First-principles data

With PBEsol, we obtain for ordered CaSe0.75Te0.25 (Cm) a ⟨dNN⟩ (Ca site, 4-fold coordination) of 2.870 Å.